Computed values

Calculations on KNaNb2O6 in Pm, monoclinic ((001) in-plane biaxial strain of -2.25%, no out-of-plane cell relaxation) with HSE06 yield a calculated band gap of 3.40 eV. With HSE06, we obtain for CdZn3Te3Se in Pmm2, orthorhombic a mean distance from Te to its 4 nearest neighbours of 2.707 Å. With PET-MAD-S 1.6 (machine-learned potential), we obtain for Fr2RbBiH3F3 in Fmm2 a volume of 24.2 Å³ per atom. With HSE06, we obtain for Ba2Y2O5 in C2/m, monoclinic (under uniaxial strain of -3% in the [100] direction) a calculated smallest direct gap of 4.395 eV. With PBEsol, we obtain for SrTaP2O8 in C2/m, monoclinic (biaxial ε∥ = +1%, (001) plane) a lowest optical phonon at the zone centre (negative if imaginary) of 39.03 cm⁻¹. Calculations on Ta3Mn in Cmmm, orthorhombic with HSE06 (remark: without LO-TO splitting) yield a highest zone-center phonon of 262 cm⁻¹. Calculations on ZrSn2S3Se3 in P3m1 with r²SCAN+D3(BJ)-ATM (remark: without LO-TO splitting) yield a highest zone-center phonon of 331 cm⁻¹. With HSE06, we obtain for Ag3TaS2Te2 in C2, monoclinic (remark: without LO-TO splitting) a highest zone-center phonon of 401 cm⁻¹. With PBEsol, we obtain for YLuNb2O8 in Cm, monoclinic an electron effective mass of 1.18 electron masses. With evGW@r²SCAN, we obtain for InGaY4N6 in Cm, monoclinic a calculated band gap of 2.07 eV. With rVV10, we obtain for SnPtS2Se2 in P-6m2, hexagonal a lowest optical phonon at the zone centre (negative if imaginary) of -41.88 cm⁻¹. Calculations on MgSc2GeO6 in P-3m1 (+1.6% biaxial strain in the (0001) plane, other dimensions held) with HSE06 yield a calculated smallest direct gap of 0.322 eV. Calculations on BaCaZnCd in F-43m, cubic (in the BaCaZnIn lattice) with PBEsol yield an electrons' mean free path at 300 K of 3.979 nm. Calculations on Mn2FeAl3 in P4/mmm (+6.75% shear strain between [001] and [110]) with PBEsol yield a mean distance to the nearest neighbour of 2.410 Å, a shortest distance from Al to its first shell of neighbours of 2.366 Å and a longest distance from Al to its first shell of neighbours of 3.171 Å. Calculations on CaO2 in C2/c, monoclinic (under uniaxial strain of +2% in the [010] direction) with r²SCAN+D4 (remark: without LO-TO splitting) yield a highest zone-center phonon of 894 cm⁻¹. With r²SCAN0, we obtain for Sr2Ca3Bi2O2 in P-4m2, tetragonal a volume of 26.0 Å³ per atom.